silver fluorophosphate in C2/c, C(O), 8f site at (0.18, 0.34, 0.32) / r²SCAN with HSE06 band edges / charge-state transition level (+/0) referenced to the VBM: 0.98 eV / charge-state transition level (+/0) under the CBM: 1.69 eV / charge-state transition level (0/−) referenced to the VBM: 1.85 eV / charge-state transition level (0/−) under the CBM: 0.82 eV / charge-state transition level (−/2−) referenced to the VBM: 2.58 eV / charge-state transition level (−/2−) under the CBM: 0.09 eV
trirutile iron(III) tellurate / r²SCAN+U / magnetization M: 0.00 Bohr magnetons per atom
monoclinic Cu2SiS3, Si(S), 4a (0.39, 0.08, 0.14) / HSE (remark: further charges may be stable) / charge-state transition level (0/−) referenced to the VBM: 0.67 eV / charge-state transition level (0/−) under the CBM: 1.79 eV / charge-state transition level (−/2−) referenced to the VBM: 1.63 eV / charge-state transition level (−/2−) under the CBM: 0.82 eV
DyPd2Ga in Pnma, (001)-oriented surface, top layer 2 Pd, then DyGa / r²SCAN / Δz of surface Pd (positive away from the slab center): -0.45 Å
stannous monofluorophosphate in P21/c, neutral V(O), Wyckoff 4e, x = 0.21, y = 0.73, z = 0.71, oxygen-rich growth conditions / r²SCAN+rVV10 / unrelaxed defect formation energy: 4.93 eV / change in total magnetization: 0.0 μB
α-quartz silicon(IV) oxide, Ge diffusing interstitially, 2+ charge state / r²SCAN (remark: this method missed its lab check) / energy barrier to migration along [0 0 1]: 0.17 eV
TiSn2O4 in P42/mbc, (100)-oriented surface, top layer Sn (out of SnO2), then 2 O (out of SnO2) and Sn, from the bulk band edges / r²SCAN / CBM depth below vacuum: 3.26 eV
Ca2SeS in R-3m, (21-34)-oriented surface, top layer Ca2SeS, then Ca2SeS, from the bulk band edges / HSE / IP: 5.24 eV
C6H3Li2N3O7 in P21, (10-1)-oriented surface, top layer H (out of LiH), then H (out of NH), CO (out of LiCO2N), CH, a half layer of O, LiON (out of LiCO2N), C, O, N (out of NH), CON, Li (out of LiH) and O, from the bulk band edges / r²SCAN+rVV10 / CBM depth below vacuum: 3.76 eV
iron trigallide in P42/mnm, C(Ga), Wyckoff 4c, x = 0, y = 0.5, z = 0 / r²SCAN with HSE06 band edges (remark: further charges may be stable) / charge-state transition level (+/0) referenced to the VBM: 0.96 eV / charge-state transition level (+/0) under the CBM: 0.01 eV
CaSi3 in I4/mmm, (100)-oriented surface, top layer 4 Si, then Si / r²SCAN / mean of the two principal surface stresses (tension positive): 1.0 N/m
CuGaSeS in I212121, (011)-oriented surface, top layer S, then Ga, from the bulk band edges / r²SCAN / IP: 5.36 eV